crystal  system  method  remark  result
non-crystalline In-Ga oxide of metal composition In:Ga = 3:1  In atom (bonded to 6 O at 2.04 to 2.54 Å), quenched sample no. 3, free of defects  HSE06 on r²SCAN geometries  such values missed their lab check, which had only other elements; a learned potential made the glass  C_Q(¹¹⁵In) -399 MHz
amorphous 2:1:1 indium-gallium-zinc oxide  In atom (bonded to 5 O; to 4 O without the defect; 2.53 Å from the defect) at interstitial H (charge -1; as a hydroxyl; nearest metals In at 2.5 Å, In at 2.7 Å, Zn at 2.7 Å, In at 2.8 Å and Ga at 3.0 Å)  HSE06 on r²SCAN geometries  such values missed their lab check, which had only other elements; a learned potential made the glass; metals trap two of the electrons, and in HSE06 such forms are almost never as stable as charge +1; includes a lasting rearrangement of the glass  C_Q(¹¹⁵In) 148 MHz
amorphous 1:2:1 indium-gallium-zinc oxide  In atom (bonded to 5 O; to 6 O without the defect; 2.52 Å from the defect) at an O vacancy (charge +2; the missing O was bonded to 1 In, 2 Ga and 1 Zn; nearest metals Ga at 2.4 Å, Zn at 2.5 Å, In at 2.5 Å, Ga at 2.8 Å and Ga at 3.6 Å)  r2SCAN  such values missed their lab check, which had only other elements; a learned potential made the glass  C_Q(¹¹⁵In) 268 MHz; electric field gradient asymmetry parameter 0.15
amorphous In-Ga-Zn oxide (In:Ga:Zn = 10:1:1)  In atom (bonded to 5 O; 3.97 Å from the defect) at an O vacancy (charge +2; the missing O was bonded to 2 In, 1 Ga and 1 Zn; nearest metals Zn at 1.9 Å, In at 2.3 Å, In at 2.5 Å, Ga at 2.5 Å and Ga at 3.6 Å)  LAK on r²SCAN geometries  such values missed their lab check, which had only other elements; a learned potential made the glass  C_Q(¹¹⁵In) 266 MHz
a-InGaZnO4  In atom (bonded to 5 O; 2.62 Å from the defect) at an O vacancy holding two H (charge 0; as two H on metals; the missing O was bonded to 3 In and 1 Zn; nearest metals In at 1.8 Å, Zn at 2.0 Å, In at 2.2 Å, In at 2.6 Å and Ga at 3.5 Å)  r2SCAN  such values missed their lab check, which had only other elements; a learned potential made the glass; includes a lasting rearrangement of the glass  C_Q(¹¹⁵In) -233 MHz; electric field gradient asymmetry parameter 0.84
a-In2O3  In atom (bonded to 5 O; 3.77 Å from the defect) at an O vacancy (charge +2; the missing O was bonded to 3 In; nearest metals In at 2.2 Å, In at 2.4 Å, In at 2.6 Å, In at 3.2 Å and In at 3.6 Å)  r2SCAN  such values missed their lab check, which had only other elements; a learned potential made the glass  C_Q(¹¹⁵In) -200 MHz; electric field gradient asymmetry parameter 0.88
non-crystalline In-Zn oxide of metal composition In:Zn = 1:1  In atom (bonded to 6 O; 3.18 Å from the defect) at interstitial H (charge -1; as H on metal; nearest metals In at 1.8 Å, Zn at 2.3 Å, Zn at 2.6 Å, Zn at 2.7 Å and In at 3.2 Å)  r2SCAN  such values missed their lab check, which had only other elements; a learned potential made the glass; usually not the lowest form at this charge  C_Q(¹¹⁵In) -116 MHz; electric field gradient asymmetry parameter 0.53
amorphous In-Ga-Zn oxide (In:Ga:Zn = 3:2:1)  In atom (neighbours O at 2.14, 2.14, 2.19, 2.20 and 2.31 Å; H at 1.86 Å; nearest metal Ga at 3.01 Å; 1.86 Å from the defect) at an O vacancy holding one H (charge +1; as H on metal; the missing O was bonded to 3 In and 1 Ga; nearest metals Ga at 2.1 Å, In at 2.2 Å, In at 2.3 Å, In at 2.6 Å and Zn at 3.6 Å)  LAK on r²SCAN geometries  such values missed their lab check, which had only other elements; a learned potential made the glass  C_Q(¹¹⁵In) 185 MHz; electric field gradient asymmetry parameter 0.53
amorphous 1:1:4 indium-gallium-zinc oxide  In atom (with a share of the trapped electrons; neighbours O at 2.07, 2.15 and 2.42 Å; nearest metal Zn at 2.80 Å; 2.72 Å from the defect) at interstitial H (charge -1; as a hydroxyl; nearest metals Zn at 2.5 Å, Zn at 2.6 Å, In at 2.7 Å, In at 2.8 Å and Zn at 2.9 Å)  r2SCAN  such values missed their lab check, which had only other elements; a learned potential made the glass; it may ionize in a larger cell; metals trap two of the electrons, and in HSE06 such forms are almost never as stable as charge +1  C_Q(¹¹⁵In) -430 MHz; electric field gradient asymmetry parameter 0.57
non-crystalline In-Zn oxide of metal composition In:Zn = 2:1  In atom (bonded to 6 O; 3.47 Å from the defect) at interstitial H (charge -1; as H on metal; nearest metals Zn at 1.6 Å, Zn at 1.7 Å, In at 3.0 Å, Zn at 3.3 Å and In at 3.4 Å)  r2SCAN  such values missed their lab check, which had only other elements; a learned potential made the glass; usually not the lowest form at this charge  C_Q(¹¹⁵In) -215 MHz; electric field gradient asymmetry parameter 0.22
amorphous 3:1:2 indium-gallium-zinc oxide  In atom (neighbours O at 2.04, 2.05, 2.14 and 2.18 Å; nearest metal Ga at 3.06 Å; 3.31 Å from the defect) at an O vacancy (charge +2; the missing O was bonded to 2 In and 1 Ga; nearest metals Ga at 2.4 Å, In at 2.6 Å, Ga at 3.2 Å, In at 3.3 Å and Zn at 3.4 Å)  HSE06 on r²SCAN geometries  such values missed their lab check, which had only other elements; a learned potential made the glass  C_Q(¹¹⁵In) 368 MHz; electric field gradient asymmetry parameter 0.71
amorphous 4:1:1 indium-gallium-zinc oxide  In atom (neighbours O at 2.07, 2.11, 2.13, 2.19 and 2.27 Å; nearest metal In at 3.13 Å; 3.12 Å from the defect) at interstitial H (charge +1; as a hydroxyl; nearest metals In at 2.7 Å, In at 2.8 Å, In at 2.9 Å, In at 3.0 Å and In at 3.1 Å)  r2SCAN  such values missed their lab check, which had only other elements; a learned potential made the glass; includes a lasting rearrangement of the glass  C_Q(¹¹⁵In) 293 MHz; electric field gradient asymmetry parameter 0.65
amorphous 4:2:3 indium-gallium-zinc oxide  In atom (with a share of the trapped electrons; neighbours O at 2.20, 2.21, 2.33, 2.37 and 2.39 Å; nearest metal In at 3.18 Å; 2.86 Å from the defect) at interstitial H (charge -1; as a hydroxyl; nearest metals Zn at 2.5 Å, In at 2.7 Å, In at 2.7 Å, In at 2.9 Å and Ga at 3.1 Å)  HSE06 on r²SCAN geometries  such values missed their lab check, which had only other elements; a learned potential made the glass; it may ionize in a larger cell; metals trap two of the electrons, and in HSE06 such forms are almost never as stable as charge +1; the sign means little, as η is near 1  C_Q(¹¹⁵In) 82 MHz; electric field gradient asymmetry parameter 0.88
non-crystalline In-Ga oxide of metal composition In:Ga = 1:1  In atom (bonded to 6 O; 3.44 Å from the defect) at an O vacancy holding one H (charge +1; as H on metal; the missing O was bonded to 2 In and 2 Ga; nearest metals In at 2.2 Å, Ga at 2.4 Å, Ga at 2.4 Å, In at 2.8 Å and Ga at 3.4 Å)  r2SCAN  such values missed their lab check, which had only other elements; a learned potential made the glass  C_Q(¹¹⁵In) 182 MHz; electric field gradient asymmetry parameter 0.61
amorphous In-Ga-Zn oxide (In:Ga:Zn = 1:1:2)  In atom (bonded to 5 O; 3.08 Å from the defect) at interstitial H (charge -1; as H on metal; nearest metals Ga at 1.7 Å, In at 1.9 Å, Zn at 2.7 Å, In at 3.1 Å and Zn at 3.2 Å)  LAK on r²SCAN geometries  such values missed their lab check, which had only other elements; a learned potential made the glass; usually not the lowest form at this charge  C_Q(¹¹⁵In) -188 MHz
amorphous In-Ga-Zn oxide (In:Ga:Zn = 5:1:6)  In atom (bonded to 6 O at 2.10 to 2.31 Å), defect-free, quenched sample 4  r²SCAN with semicore states  such values missed their lab check, which had only other elements; a learned potential made the glass  C_Q(¹¹⁵In) 149 MHz
amorphous 5:1:3 indium-gallium-zinc oxide  In atom (bonded to 6 O; 2.57 Å from the defect) at interstitial H (charge +1; as a hydroxyl; nearest metals Zn at 2.3 Å, Zn at 2.6 Å, In at 2.6 Å, In at 2.6 Å and Ga at 2.8 Å)  r2SCAN  such values missed their lab check, which had only other elements; a learned potential made the glass  C_Q(¹¹⁵In) -157 MHz; electric field gradient asymmetry parameter 0.86
amorphous 1:3:6 indium-gallium-zinc oxide  In atom (bonded to 6 O; 2.55 Å from the defect) at an O vacancy holding one H (charge -1; as H on metal; the missing O was bonded to 2 In, 1 Ga and 1 Zn; nearest metals In at 2.0 Å, Zn at 2.0 Å, Ga at 2.5 Å, In at 2.6 Å and Zn at 3.1 Å)  r2SCAN  such values missed their lab check, which had only other elements; a learned potential made the glass; the structure isn't a minimum in HSE06; metals trap two of the electrons, and in HSE06 such forms are almost never as stable as charge +1; includes a lasting rearrangement of the glass  C_Q(¹¹⁵In) 187 MHz; electric field gradient asymmetry parameter 0.73
amorphous 2:1:2 indium-gallium-zinc oxide  In atom (bonded to 4 O at 2.00 to 2.11 Å) (the higher in coupling of 2 such), quenched sample no. 1, free of defects  r²SCAN with semicore states  such values missed their lab check, which had only other elements; a learned potential made the glass  C_Q(¹¹⁵In) -204 MHz
non-crystalline In-Zn oxide of metal composition In:Zn = 1:3  In atom (with a share of the trapped electrons; neighbours O at 2.20, 2.21, 2.23, 2.26 and 2.39 Å; nearest metal Zn at 2.88 Å; 1.75 Å from the defect) at an O vacancy (charge 0; the missing O was bonded to 2 In and 2 Zn; nearest metals In at 1.7 Å, Zn at 2.3 Å, In at 2.5 Å, Zn at 2.6 Å and Zn at 3.1 Å)  HSE06 on r²SCAN geometries  such values missed their lab check, which had only other elements; a learned potential made the glass; it may ionize in a larger cell; includes a lasting rearrangement of the glass  C_Q(¹¹⁵In) 199 MHz; electric field gradient asymmetry parameter 0.72
amorphous 3:1:1 indium-gallium-zinc oxide  In atom (with a share of the trapped electrons; neighbours O at 2.17, 2.19, 2.22 and 2.28 Å; nearest metal In at 2.80 Å; 1.95 Å from the defect) at an O vacancy (charge 0; the missing O was bonded to 3 In; nearest metals In at 1.7 Å, In at 2.0 Å, In at 2.6 Å, Zn at 3.3 Å and In at 3.6 Å)  r2SCAN  such values missed their lab check, which had only other elements; a learned potential made the glass; the sign means little, as η is near 1  C_Q(¹¹⁵In) -122 MHz; electric field gradient asymmetry parameter 0.95